NiCu5 [C2/m]; HSE06 hybrid DFT; density of states N(E) averaged over approximately E$_F$ ± 0.4 eV: 0.289 states/eV per atom
La2Ni2AsP [P-6m2]; GGA-PBEsol; cell volume per atom: 19.2 A^3/atom